First-principles data

reaction Ir(CH2CHCHCH)(Cp)* → Ir(Cp)* + CH2CHCHCH* on Ir(100) by RPBE//rev-vdW-DF2 (remark: this method puts whole depositions too far uphill) => ΔE_r (each adsorbed species calculated separately) -1.00 eV
the reaction O2* → 2 O* on Rh(211) precovered with 7.5 O per nm², 1.07 nm² cell by r2SCAN+rVV10//rev-vdW-DF2 (remark: not checked against measurements; an adsorbed state may be short-lived; the slab's lower magnetic state isn't used) => ΔE_r (each adsorbed species calculated separately) -1.54 eV
CH3CHCH2(ads) → CH3CCH2(ads) + H(ads) on Al-terminated NiAl(100) by rev-vdW-DF2 (remark: not checked against measurements) => ΔE_r (each adsorbed species calculated separately) 0.13 eV
CH2C* → CHC* + H* on Al/Cu-terminated θ-CuAl2(101) by r2SCAN+rVV10//rev-vdW-DF2 (remark: not checked against measurements; the surface itself rearranges) => ΔE_r (each adsorbed species calculated separately) 0.12 eV